Compound	Symmetry	Case	Functional	Remark	Result
amorphous HfO2 with 6.7 OH per nm²	-	HfCl4 adsorbed on a full inhibitor layer of butylphosphonic acid (bound by BuPO3H2 + OH* → PC4H10O3* + H2O; 3.3 per nm²), 1.19 nm² cell	r²SCAN+rVV10	it binds more strongly between the inhibitors; one patch of a glass that a learned potential made	nearest-neighbour distance from the molecule's Cl to inhibitor H 1.97 angstrom; nearest-neighbour distance from the molecule's Hf to inhibitor O 2.03 angstrom; z-position of the precursor Hf relative to the top heavy atom of the undisturbed layer -1.0 angstrom; Bader net charge of the adsorbate -0.07 e
a-InZnO (In:Zn = 1:2)	-	In atom (bonded to 6 O; 3.66 Å from the defect) at an O vacancy holding one H (charge +1; as H on metal; the missing O was bonded to 2 In and 2 Zn; nearest metals Zn at 1.9 Å, In at 2.1 Å, In at 2.3 Å, Zn at 2.9 Å and Zn at 3.5 Å)	r2SCAN	such values missed their lab check, which had only other elements; a learned potential made the glass	C_Q(¹¹⁵In) 279 MHz; asymmetry parameter of the nuclear quadrupole interaction 0.43
gallium mononitride (GaN)	-	H at an interstitial site (H_i), charge 0, spin 1/2, about C3v symmetry, nucleus: Ga with 4 N at 1.95 to 1.98 Å and 1 H at 2.05 Å, 2.05 Å from the atom with the most spin, mean of 3 alike	PBEsol on HSE06 geometries	this charge is never the stable one	e²qQ/h for ⁶⁹Ga 5.51 MHz; Voronoi atomic spin population ρ 0.004 electrons
gaseous Cu(NH3)	-	name: amminecopper	ωB97M-V without VV10//ωB97X-D3(BJ)	not checked against measurements	mean static electronic polarizability ⟨α⟩ 12.0 Å³
a-WO3 with 4.1 OH/nm² (W native oxide model)	-	dimethylbis(methylcyclopentadienyl)hafnium adsorbed, simulation cell cross-section 1.46 nm²	HSE06-D3(BJ)//r²SCAN+rVV10	not checked against measurements; one patch of a glass that a learned potential made	molecular E_ads, negative for exothermic adsorption -0.95 eV
α-quartz silicon(IV) oxide	P3_221	Pd-for-Si substitution (Pd_Si), global-minimum configuration found for each charge state	HSEsol	the supercell may bias an open shell's anisotropy; not checked against measurements	linear strain dependence of the formation energy under in-plane biaxial tension on (001), defect charge +1, Fermi level pinned at the valence band edge 70 meV/%; strain derivative of the defect formation energy for uniaxial stress along [100] (tensile strain positive), charge state +1, EF at the VBM, minimum over defect orientations 0 meV/%; strain coefficient of the formation energy (tension positive) for uniaxial loading along [100] with free lateral relaxation, most positive over orientations, charge +1, Fermi level at EV 49 meV/%
AlCl3 adsorbed on bare Ru(0001)	-	coverage 0.99 per nm², intact	r²SCAN+rVV10	this method missed its lab check; at best metastable, as a reacted form is lower in r2SCAN+rVV10	adsorption energy referenced to half a gas-phase Al2Cl6 molecule -1.94 eV
β-Ga2O3 (C2/m) with Sb on 2.5% of the Ga sites (9.5×10²⁰ cm⁻³)	-	periodic array of neutral dopants, site beside 6 O, at the undoped r2SCAN lattice, site symmetry m, no spin-orbit coupling	HSE06 on r²SCAN geometries	not checked against measurements	dopant-induced VB edge shift (host-core reference) -0.013 eV; VBM spectral weight 97 %; VBM weight on Sb 0.1 %
asymmetric 52.2° grain boundary (5 -11 3)/(-5 -9 7) (Σ31) in L12 Al3Sc	-	-	PBEsol + Landauer transport	the same calculation in r2SCAN missed its lab check on pure metals' clean boundaries	specific resistance 1.88 fΩ m²; mean reflection coefficient for electrons arriving from the (5 -11 3) grain 52.1 %; mean reflection coefficient for electrons arriving from the (-5 -9 7) grain 50.8 %; Landauer G/A 0.2733 ×10¹⁵ S/m²
gaseous WOCl⁻	-	triplet, anion of: chlorooxotungsten	PBE0-D3(BJ)//ωB97X-D3(BJ)	the singlet is spin-contaminated, so the true gap is probably about twice this; a ground state's spin is unsure	S–T gap E_singlet − E_triplet (without ZPVE) 0.26 eV
CaZn2Si2	I4/mmm	r2SCAN structure	LAK	-	vF (Fermi-surface average) 9.08 ×10⁵ m/s
tungsten silicide (WSi2)	I4/mmm	Ge-for-Si substitution (Ge_Si)	RPBE + defect scattering theory	not checked against measurements; only the initial slope, as a whole at.% may add far less; may not be converged with the cell's size	orientationally averaged specific residual resistivity (dilute limit) 0.151 μΩ cm per at.%
Ru interstitial in a-Ta36Si14N50	-	initial guess: largest voids, structure relaxed, mean across sites	r2SCAN	a learned potential made the glass	Bader charge of Ru at its equilibrium site -0.30 e; volume assigned to ruthenium at rest by Bader partitioning of the charge density 17.3 Å³; magnetic moment on Ru at its relaxed site 0.0 μB; minimum interatomic distance to Ru at its resting site 2.06 angstrom
bond cleavage in adsorbed MoO2Cl2 yielding MoO2Cl* + Cl* on the Mo/Si termination of tetragonal MoSi2(110)	-	-	RPBE//rev-vdW-DF2	it probably has a faster way to split	activation barrier relative to the adsorbed reactant 0.27 eV; TS energy vs. gas-phase reactant -1.66 eV
free pair of neutral lithium and nickel atoms	-	spin-polarized (unrestricted), lowest state found	scalar-relativistic r²SCAN	-	⟨S²⟩ at 0.7 Å 0.75; ⟨S²⟩ at 0.8 Å 0.75; ⟨S²⟩ at 0.9 Å 0.76; ⟨S²⟩ at 1 Å 0.76; ⟨S²⟩ at 1.1 Å 0.76; ⟨S²⟩ at 1.2 Å 0.76
wurtzite GaN co-doped with Ca (16.7% of cation sites) and Hf (16.7% of cation sites)	-	(0001) film, biaxial strain ε = +2%, one quasi-random cation arrangement in a Ga32Ca8Hf8N48 cell	r²SCAN+rVV10	-	average Z*_Born(N) for directions perpendicular to c -2.78 e; Z*33(N), mean, with axis 3 along c -2.93 e